[PBE0-1/3] Zn2NaRbAs2 (P4mm): calculated VBM–CBM gap = 1.82 eV